DFT results

compound; space group; case; theory; remark; result
amorphous InGaZnO4 with 6.9 OH per nm²; -; "band of the skeletal bend at Ga bonded to five O (mixed with the bend of OH bonded to Ga and In; Ga-O stretch of O bonded to two Ga and Zn; one mode per cell) at the reacting site after the step O-GaMe2* + H2O → O-GaMe(OH)* + CH4 (earlier: GaMe3 binds at O-H and loses Me as CH4), 1.2 nm² cell"; rev-vdW-DF2; "such values missed their lab check in r2SCAN+rVV10; one small patch, and a learned potential made the glass; the product may have lower forms"; wave number (harmonic) 751 cm^-1
zinc oxide; P6₃mc; wurtzite phase, (112̄0) biaxial tension, equal in-plane strains, zero stress normal to the plane; GGA-PBEsol; not checked against measurements; "ideal biaxial strength (first maximum of the true stress) 23.7 GPa; nominal equibiaxial strain at the stress maximum 13.3 %"
alpha-alumina; R3̄c; defect pair of a chlorine substitutional on oxygen and a calcium substitutional on aluminum, charge +2, spin 1, about C1 symmetry, nucleus: Cl with 3 Al at 2.14 to 2.25 Å and 1 Ca at 2.50 Å, part of the defect, 6.03 Å from the atom with the most spin; HSE; "the isotropic part lacks core polarization; in a test radical the isotropic part was over 25% off the all-electron value"; "³⁵Cl isotropic hyperfine coupling constant 0.73 MHz; axial part b of the chlorine-35 hyperfine interaction (where A∥ = a + 2b) 0.88 MHz"
Hf(NEtMe)4 adsorbed on bare bixbyite In2O3(111); -; coverage 0.56 per nm², intact; HSE06-D3//r²SCAN+rVV10; not checked against measurements; E_ads (negative for stable adsorption) -3.25 eV
α-cristobalite SiO₂ (101) with a trimethylsiloxy grafting density of 2.4 nm⁻² and a surface OH density of 2.4 nm⁻²; -; "C atom (in C5H5F3O2; bonded to 3 H and C) of reacted trifluoroacetylacetone (enol) (turned into C6H8F3O2 (with CH3 from the slab, on Si)), adsorbed at an areal density of 0.61/nm²"; r²SCAN+rVV10; "one of several forms of this termination; other products may be lower"; "C–H bond length 1.09 angstrom; bonded C–C distance 1.49 angstrom; vertical position with respect to the top non-H surface atom prior to adsorption 2.8 angstrom"
Ti_i in amorphous HfSiO₄; -; charge state q = 0, arithmetic mean over cells; r²SCAN+rVV10 on r²SCAN geometries; "not checked against measurements; a learned potential made the glass; charge or spin leaves the guest in some cells"; migration energy barrier to a distance of 10 Å, referenced to the lowest site 2.09 eV
gas-phase abstraction Al(CH₃CH(CH₃)O)(CH₃)₂ + H → Al(CH₃C(CH₃)O)(CH₃)₂ + H₂; -; -; transition-state theory with Eckart tunneling on PW6B95-D3(BJ)//ωB97X-D3(BJ); -; "log10 of the bimolecular rate constant in cm³/(molecule·s) at 100 °C (high-pressure limit) -12.7; log10 of the bimolecular rate constant in cm³/(molecule·s) at 200 °C (high-pressure limit) -12.4; log10 of the bimolecular rate constant in cm³/(molecule·s) at 300 °C (high-pressure limit) -12.2; log10 of the bimolecular rate constant in cm³/(molecule·s) at 400 °C (high-pressure limit) -12.0"
vanadium nitride; P6̄m2; vacancy-assisted lithium migration, substituting for V, as a complex with a vacant V site; RPBE on r²SCAN geometries; "the same calculation in r2SCAN missed its lab check; a structure wasn't relaxed in its final electronic state"; activation energy of diffusion at a fixed vacancy concentration 1.65 eV
(0001)-oriented wurtzite AlN between shorted (111)-oriented platinum electrodes; -; 8 cation planes thick, fcc Pt strained to fit the film, single domain, with 1/3 F added for each outermost cation at its top interface, polarized away from the top interface; PBEsol with a finer k-mesh on r²SCAN+rVV10 geometries; "not checked against measurements; an interface reacted; an electrode reconstructed in the reference capacitor; includes any change in the interface's reconstruction"; energy change from the stoichiometric interface (relative to F2 at 0 K, uncorrected) -1.33 eV per F added
gaseous Mo(CH3CH2O)Cl3; -; -; PW6B95-D3(BJ)//ωB97X-D3(BJ); the singlet is spin-contaminated, so the true gap may be twice this; singlet–triplet gap (ES − ET) 31.7 kJ mol⁻¹
distorted form of the adsorbate-free c-TaN(100) surface; -; S atom (bonded to 2 H, and to Ta of the surface) of intact adsorbed H2S, adsorbed at an areal density of 0.65/nm²; PBEsol ΔSCF on r²SCAN+rVV10 geometries; "not checked against measurements; the thin slab distorts; the surface is metastable, as it has a lower form; the slab is probably too thin, so it may be 0.4 eV off; at best metastable, as a reacted form is lower"; XPS chemical shift of S 2p3/2 vs. S bonded to 2 H in H₂S(g) (adsorbate-free surface work function added) -2.31 eV
HfO2; Pca21; Ta on Hf's site next to Zr on Hf's site, charge 0, spin 1/2, about C1 symmetry, nucleus: O with 1 Ta at 2.02 Å, 1 Zr at 2.14 Å and 1 Hf at 2.15 Å, 2.02 Å from the atom with the most spin; DD-PBE0 on HSE06 geometries; the electron may be partly the host's own; "¹⁷O isotropic hyperfine coupling constant 3.71 MHz; ¹⁷O dipolar hyperfine coupling T (A∥ = a_iso + 2T) -2.71 MHz; oxygen-17 quadrupole coupling constant (QCC) 2.42 MHz; ∫(ρ↑ − ρ↓) dV over the atom's Voronoi cell 0.036 electrons"